We ran DD-r2SCANH on Nb2O5 (space group C2/m) (+2.25% shear strain between [100] and [010]) and found that its calculated min. direct gap is 5.253 eV. Experiment gives unstrained Nb2O5 (orthorhombic, Pbam) a band gap of 3.5 eV.
We ran r2SCAN+D3(BJ) on CCl3F (space group Pnma, #62) and found that its calculated min. direct gap is 5.280 eV.
We ran HSE12s on Au3VSSe3 (space group R3m) and found that its cell volume per atom is 27.3 Å^3/atom.
We ran rVV10 on Ag8CuSn3 (space group P3m1) (at 1 GPa) (remark: doubtful) and found that its density of states within about 0.4 eV of the Fermi energy is 0.368 states/eV per atom.
When CaGeTe2 (space group R-3m, #166) is calculated with PET-OMAD-S (machine-learned potential), the cell volume per atom is 28.9 Å^3/atom.
When Pb2MnWO6 (space group P21/c) is calculated with CHGNet 0.3.0 (machine-learned potential) (remark: not the ground state), the bulk modulus K is 105 GPa.
We ran r2SCAN meta-GGA on CrRh5 (space group P4/mmm, #123) and found that its cell volume per atom is 13.4 Å^3/atom.
We ran r2SCAN meta-GGA on hexagonal ZrO (space group P-62m, #189) (at p = 20 GPa) and found that its density of states within about 0.2 eV of the Fermi energy is 0.023 states/eV per atom.